Computed values

Q: What does HSE06 on r2SCAN geometries give for an H atom (of a hydroxyl; nearest O at 0.966 and 2.19 Å; its O has Ga at 1.99 Å (which has 5 O), Ga at 2.01 Å (5 O)) at interstitial H (charge -1; as a hydroxyl; nearest metals Ga at 2.5 Å, Ga at 2.5 Å, Ga at 2.6 Å, Ga at 3.0 Å and Ga at 3.1 Å) in amorphous Ga-Zn oxide (Ga:Zn = 2:1) (remark: such values missed their lab check, which had only other elements; a learned potential made the glass; metals trap two of the electrons; includes a lasting rearrangement of the glass)?
A: The ²H quadrupolar coupling constant (C_Q) is 0.297 MHz and the EFG tensor asymmetry is 0.01.

Task: estimate the HSE06 on r2SCAN geometries result for an H atom (neighbours Zn at 1.62 Å (which has 3 O), Zn at 1.72 Å (3 O); nearest O at 2.60 and 2.77 Å) at an O vacancy holding one H (charge +1; as H on metal; the missing O was bonded to 2 In and 2 Zn; nearest metals Zn at 1.8 Å, Zn at 2.0 Å, In at 2.1 Å, In at 3.0 Å and In at 3.7 Å) in amorphous oxide of In and Zn in the atomic ratio 2:1 (remark: such values missed their lab check, which had only other elements; a learned potential made the glass; includes a lasting rearrangement of the glass).
Answer: ²H quadrupolar coupling constant (C_Q) 0.055 MHz and EFG tensor asymmetry 0.59

Task: estimate the HSE06 on r2SCAN geometries result for an H atom (neighbours Zn at 1.69 Å (which has 4 O), Zn at 1.93 Å (4 O), In at 2.27 Å (5 O); nearest O at 2.54 and 2.60 Å) at interstitial H (charge -1; as H on metal; nearest metals Zn at 1.7 Å, Zn at 1.9 Å, In at 2.3 Å, Zn at 2.5 Å and Zn at 3.1 Å) in amorphous In-Ga-Zn oxide (In:Ga:Zn = 5:1:6) (remark: such values missed their lab check, which had only other elements; a learned potential made the glass; usually not the lowest form at this charge; includes a lasting rearrangement of the glass).
Answer: ²H quadrupolar coupling constant (C_Q) 0.044 MHz and EFG tensor asymmetry 0.41

Q: What does r²SCAN give for an H atom (of a hydroxyl; nearest O at 0.976 and 2.02 Å; its O has Zn at 1.97 Å (which has 4 O), Zn at 2.08 Å (5 O), Zn at 2.21 Å (5 O)) at interstitial H (charge +1; as a hydroxyl; nearest metals Zn at 2.4 Å, Zn at 2.5 Å, Zn at 2.5 Å, Zn at 2.7 Å and In at 3.2 Å) in amorphous In-Ga-Zn oxide (In:Ga:Zn = 1:1:4) (remark: such values missed their lab check, which had only other elements; a learned potential made the glass)?
A: The ²H quadrupolar coupling constant (C_Q) is 0.263 MHz and the EFG tensor asymmetry is 0.03.